With PBEsol, we obtain for a Cd_Au center in AuRh2Y5 (space group Fmmm) (site fraction 1/4) an energy of substitution of 1.1 eV. With PBEsol+DMFT, we obtain for a P_Bi center in BiNiLaBaO6 (space group Cm) (site fraction 1/4) a largest screened d-shell local moment in the paramagnetic phase of 1.826 μB and a max. d-shell μ_inst of 1.880 μB. With PBEsol, we obtain for Zn substituting for Al (site 6 of 7) in GaAl7P3As5 (space group Pm) (1 in 14) an energy of substitution of 1.3 eV. With EAM (force field), we obtain for Cu2Ni3Co2 (space group Cm) a G_Hill of 73.13 GPa, a Young's modulus (Voigt–Reuss–Hill average) of 190.7 GPa, an ω_max(Γ) of the simulation cell of 288.6 cm-1, a Co5Cu2–Ni5Cu2 mixing energy (C2/m endmembers as reference) of 0.405 meV atom⁻¹, a ν (Hill average) of 0.304 and a polycrystalline longitudinal sound velocity of 5.397 km/s. Calculations on ordered CdSn0.5Ge0.5P0.5Sb1.5 (space group P1) with r2SCANh (remark: doubtful: it includes the strain energy of another functional's geometry) yield a Cd2Sn2PSb3–Cd2Ge2PSb3 mixing energy (C2 endmembers as reference) of 3.287 meV atom⁻¹. Calculations on a neutral Sn vacancy (next to 2 Sb, 2 Se and 2 Te) in Sn4Sb2TeSe (space group Fmm2) (32-atom cell, from the pure elements) with r2SCAN yield a formation energy of 0.2 eV. Calculations on a (11-20) slab of Zr4CSb2As (t ≈ 7 Å, outermost Sb atoms replaced with P) with r2SCAN yield an E_vac − EF of 3.7 eV. With r2SCAN+SOC, we obtain for a (100)-oriented InPt2Ca2 surface (space group C2/c) (t_film = 4.8 Å) an E_vac − EF of 3.1 eV. Calculations on CuTiZr (space group I4mm) with HSE06 (remark: doubtful: it includes the strain energy of another functional's geometry) yield a formation energy per atom of -0.1 eV atom⁻¹. Calculations on CdSn2O2Br2 (space group C2/m) with SevenNet-l3i5 (machine-learned potential) (remark: doubtful: it includes the strain energy of another functional's geometry) yield a formation energy per atom of -1.1 eV atom⁻¹. With HSE06, we obtain for Hf2Ni2AlSb (space group I-42d) a G_Hill of 87.95 GPa, a Young's modulus (Voigt–Reuss–Hill average) of 217.9 GPa, an elastic tensor component C11 of 266.8 GPa, an elastic tensor component C12 of 77.95 GPa, an elastic tensor component C13 of 75.75 GPa and an elastic tensor component C33 of 259.5 GPa. Calculations on a (100)-oriented CdPb5S6 surface (space group C2/m) (t_film = 10.1 Å) with EV93 yield an EA of 3.7 eV. Calculations on a (110) slab of AlRhFeHf (approximately 9 Å thick) with HSE06 yield a D(E) averaged from about 0.2 eV below to about 0.2 eV above EF of 0.278 states/eV per atom, an electron spin polarization in an energy window around EF of 26.01 % and a largest local spin magnetic moment μ_spin of 2.575 μB. Calculations on Rb2TiSb2 (space group Ibam) with PBEsol (remark: doubtful: the gap is so narrow that the bands may be inverted) yield an orientationally averaged effective hole mass (harmonic average) of 0.438 m_e. With MS-B86bl, we obtain for a (100)-oriented Cu4Ni4Pd surface (space group I4/mmm) (t_film = 7.6 Å) (remark: doubtful: it includes the strain energy of another functional's geometry) a γ_surf of 1.8 J m⁻². Calculations on a (100)-oriented PdCa2H4 surface (space group I4/mmm) (t_film = 3.5 Å) with vdW-DF-cx yield a calculated smallest direct gap of 1.368 eV. With r2SCAN+SOC, we obtain for an Ir_Nb center in Cr3Si-type triniobium aluminide (site fraction 1/24) a D(E) averaged from about 0.4 eV below to about 0.4 eV above EF of 1.056 states/eV per atom. Calculations on a (0001) slab of AlTaSi (t ≈ 11 Å, outermost Al atoms replaced with In) with LDA yield a D(E) averaged from about 0.2 eV below to about 0.2 eV above EF of 0.496 states/eV per atom. With WC, we obtain for rhombohedral BaTiO3 (space group R3m) a calculated largest Eg near the Fermi energy of 2.262 eV and a calculated highest occupied to lowest unoccupied eigenvalue gap of 2.262 eV. As measured, BaTiO3 (perovskite) has a band gap of 3.2 eV (approximate, undoped). Calculations on a (110)-oriented ordered HgSe0.5Te0.5 surface (space group Pmn2_1) (t_film = 12.0 Å) with PBEsol+D3(BJ) (remark: doubtful: it includes the strain energy of another functional's geometry) yield a γ_surf of 0.5 J m⁻². Calculations on a (110)-oriented Al5Ni4Ru surface (space group C2/m) (t_film = 7.7 Å) with LDA yield a D(E) averaged from about 0.2 eV below to about 0.2 eV above EF of 0.503 states/eV per atom. Calculations on InPb2I5 (space group Fmmm) with HSE06 yield a calculated largest Eg near the Fermi energy of 2.484 eV and a calculated highest occupied to lowest unoccupied eigenvalue gap of 2.484 eV. Calculations on a (110)-oriented AuPd2Fe surface (space group P4/mmm) (t_film = 3.9 Å) with BLYP yield an E_vac − EF of 4.5 eV. Calculations on Pb3SnF12 (space group P4/mmm) with HSE06 yield a ρ of 4.499 g/cm3, a mean NN distance of 2.071 Å, a lattice parameter a of 6.322 Å, a unit cell dimension c of 8.942 Å, a mean interatomic distance between tin and its 6 nearest neighbouring atoms of 1.983 Å and a mean interatomic distance between lead and its 6 nearest neighbouring atoms of 2.319 Å. Calculations on a (100)-oriented InAu2 surface (space group Cmc2_1) (t_film = 6.6 Å) with vdW-DF-cx (remark: doubtful: it includes the strain energy of another functional's geometry) yield a γ_surf of 1.2 J m⁻². Calculations on a (100) slab of AuPdSrAs2 (slab thickness of about 9 Å, indexed in the ordered cell, Au atoms nearest the surface replaced with Cu) with r2SCAN yield an E_vac − EF of 3.9 eV. With r2SCAN, we obtain for Pt11PdTe6 (space group P1) (two solute atoms far from each other) a D(E) averaged from about 0.4 eV below to about 0.4 eV above EF of 0.427 states/eV per atom. With HSE12, we obtain for a Mo_V center in L12 Ir3V (site fraction 1/8) a D(E) averaged from about 0.4 eV below to about 0.4 eV above EF of 0.323 states/eV per atom. With HSE06, we obtain for the (101) surface of Zr4IrPt (space group P4/mcc) (8.4 Å film) a calculated band-gap energy of 0.0 eV. Calculations on a (10-10)-oriented CuAu2 surface (space group P-62m) (t_film = 19.5 Å) with PBEsol yield a D(E) averaged from about 0.2 eV below to about 0.2 eV above EF of 0.312 states/eV per atom. Calculations on a neutral Vac_O center (next to 1 Hf and 2 Ti) in Ti2WHfO8 (space group C222) (pure-element reservoirs, 36-atom supercell) with HSE06 (remark: doubtful: it includes the strain energy of another functional's geometry) yield a formation energy of 5.8 eV. With r2SCAN, we obtain for As substituting for Bi (site 1 of 2) in Ca2Bi2O7 (space group Imma) (1 in 8) an energy of substitution of -1.2 eV.